{"compound": "Ca3RuO6", "space_group": "No. 148", "system": "neutral O-site vacancy (site 1 of 2), cell size N_atoms = 40", "method": "r²SCAN+D3(BJ)-ATM", "net spin moment of the cell [μB]": 10, "largest spin moment on one atom [μB]": 1.608}